First-principles data

[r2SCAN meta-GGA] Ta2NbW2V4 (C2/m): average first-shell bond length around the V site = 2.813 Å